compound, symmetry, case, method, substitutional energy [eV]
Mg5YPt, "Cmcm, no. 63", "zinc on the platinum site, substituted fraction x = 1/6", r2SCAN, 2.2